Compound	Symmetry	System	Method	Result
alpha-TiO	C2/m	(010) surface, 8.3 Å film	DFT (PBEsol)	density of states N(E) averaged over approximately EF ± 0.2 eV 0.403 states/eV per atom
TiW	Cmmm	-	r2SCAN meta-GGA	density of states N(E) averaged over approximately EF ± 0.2 eV 1.275 states/eV per atom; mean Fermi velocity ⟨vF⟩ 4.323 10⁵ m/s